Calculations on CsKF₂ (P4/mmm) with PET-MAD-S 1.6 (machine-learned potential) yield an enthalpy of formation of -2.86 eV/atom. Calculations on HfSnGe₂O₈ (Cm) with MACE-MPA-0 (machine-learned potential) yield an enthalpy of formation of -2.20 eV/atom. Calculations on BaAg₂TiS₄ (I222) with PET-OMat-S (machine-learned potential) yield an enthalpy of formation of -1.08 eV/atom. As measured, GeSe (Pnma) has a formation enthalpy of -50.3 kJ/mol (298.15 K). Calculations on orthorhombic GeSe with r2SCAN+rVV10 yield an enthalpy of formation of -0.21 eV/atom. With PBEsol, we obtain for TiW3Al2C2 (P3m1) an enthalpy of formation of -0.28 eV/atom. Calculations on Zn2CdMn3Te6 (P312) with PBE (remark: not the ground state) yield an enthalpy of formation of -0.12 eV/atom. Calculations on Al₃Ga₂AsSb₄ (Cm) with r²SCAN yield an enthalpy of formation of -0.29 eV/atom. With revPBE, we obtain for CoWP (Pnma) (remark: doubtful: it includes the strain energy of another functional's geometry) an enthalpy of formation of -0.37 eV/atom. Calculations on a 2D sheet of BiSbSeTe₂ (Pm) (1 layer) with rev-vdW-DF2 yield an enthalpy of formation of -0.16 eV/atom. As measured, AlF3 (R-3c) has a formation enthalpy of -1504 kJ/mol, or -3.897 eV/atom (298 K). With LDA, we obtain for beta-AlF₃ (remark: doubtful: it includes the strain energy of another functional's geometry) an enthalpy of formation of -3.75 eV/atom. Calculations on YScAl₂O₆ (R3) with SevenNet-l3i5 (machine-learned potential) yield an enthalpy of formation of -3.15 eV/atom. Calculations on CdSnO₃ (R32) with MACE-MPA-0 (machine-learned potential) yield an enthalpy of formation of -1.55 eV/atom.